Al3 N1 P2 (C222, orthorhombic) / HSE06 / atomic volume 16.4 Å³/atom